{"formula": "Li3 Mn1 O6 Pt1", "sg": "#5", "xc": "r²SCAN", "number of electrons in occupied 3d states per Mn atom": 4.8, "E_F-referenced center of mass of the occupied Mn 3d partial DOS [eV]": -3.45, "number of electrons in occupied 5d states per Pt atom": 7.4, "E_F-referenced center of mass of the occupied Pt 5d partial DOS [eV]": -4.40, "number of electrons in occupied 2p states per O atom": 5.0, "E_F-referenced center of mass of the occupied O 2p partial DOS [eV]": -3.16}
{"formula": "C4H8N3O3P", "sg": "#4", "xc": "r2SCAN+rVV10", "energy above hull (E_hull) [meV/atom]": 176, "cohesive energy per atom [eV atom⁻¹]": 4.58, "crystallographic density D_x [g/cm3]": 1.69}
{"formula": "Ba1 Ca2 Zn2", "sg": "#65", "xc": "r²SCAN", "electronic DOS at the Fermi energy [per eV per atom]": 0.84}
{"formula": "Ag1 Al2 Ba1 Sn1", "sg": "#107", "xc": "r²SCAN", "E_form [eV atom⁻¹]": -0.38}
{"formula": "Zn2ScAsO6", "sg": "C2/c", "xc": "r²SCAN", "hole effective mass at 4° from the normal to the bc plane [m_0]": 1.3, "hole effective mass along b [m_0]": 8.4, "hole effective mass m_h* at 4° from [001] [m_0]": 8.5}
{"formula": "P1 S1 Y1", "sg": "#62", "xc": "r²SCAN", "avg. Bader charge (Y) [e]": 1.95, "avg. Bader charge (P) [e]": -0.60, "avg. Bader charge (S) [e]": -1.36}
{"formula": "Fe4 Ni1 Pt1", "sg": "#47", "xc": "r²SCAN", "average interband contribution to Im(ε) in the 800–2500 nm range": 29}
{"formula": "YZrAg6", "sg": "Pmm2", "xc": "r²SCAN", "plasma frequency [eV]": 3.69, "rms electron group velocity at E_F [×10⁵ m/s]": 4.35, "interconnect figure of merit ρλ [×10⁻¹⁶ Ω m²]": 17.6, "lowest free-carrier plasma energy [eV]": 3.03, "max. plasma freq. [eV]": 4.52, "resistivity–mean free path product along the best axis [×10⁻¹⁶ Ω m²]": 12.3}